Computed values

When the reaction O-[C6H11]* + MoO2Cl2 → O-MoOCl2(O[C6H11])* at a full inhibitor layer of 3-hexyne (bound by hexyne + H* → C6H11*; 2.5 per nm²), less one molecule per cell, on amorphous HfO2 surface bearing 6.7 OH groups per nm² (cell footprint 1.19 nm²) is calculated with optB88-vdW//r2SCAN+rVV10 (remark: not checked against measurements; one patch of a glass that a learned potential made), the reaction energy (from the separated reactants to the adsorbed products) is -0.76 eV.

We ran rev-vdW-DF2//r2SCAN+rVV10 on (benzene)(1,3-cyclohexadiene)ruthenium adsorbed on a full inhibitor layer of butanethiol (bound by BuSH → C4H9S* + ½ H2; 6.1 per nm²), less one molecule per cell, on clean Cu(111) surface (cell footprint 1.48 nm²) (remark: not checked against measurements) and found that its molecular adsorption energy (negative if bound) is -0.51 eV.

We ran HSE06-D3(BJ)//r2SCAN+rVV10 on the reaction Mo(C6H6)(C6H6·H)* + H2 → Mo(C6H6·H)(H2)* + C6H6 (with the co-reactant's H-H bond parted) on methylated amorphous SiO2 (a model of SiOCH), with 2.8 Si-CH3 and 1.4 OH per nm², carrying the product of O-H* + Mo(C6H6)2 → O-Mo(C6H6)(C6H6·H)* (cell footprint 1.45 nm²) (remark: not checked against measurements; one patch of a glass that a learned potential made; the slab may have a lower form) and found that its reaction energy (from the separated reactants to the separated products) is 0.63 eV.

When the reaction [C4H7O2]* + MoO2Cl2 → Cl* + [C4H7O2]MoO2Cl* at a full inhibitor layer of butanoic acid (bound by nPrCOOH → C4H7O2* + ½ H2; 5.6 per nm²) on clean TiN(100) surface (1.78 nm² surface unit cell, gas-phase pressure of 10 Pa) is calculated with transition-state theory on rev-vdW-DF2//r2SCAN+rVV10 (remark: not checked against measurements; from a constrained structure, not a true saddle; in the adsorbed product the ligand only bridges to the surface; the adsorbed precursor is ionized, so this holds only at about one per cell; the constraint may raise the top; the product can fall back, so it assumes a further step that takes 1 s; with estimated vibrations), the log10 of the net rate per site in s⁻¹, ignoring competing reactions (250 °C) is -22.5, the log10 of the net rate per site in s⁻¹, ignoring competing reactions (400 °C) is -20.9 and the log10 of the net rate per site in s⁻¹, ignoring competing reactions (550 °C) is -19.9.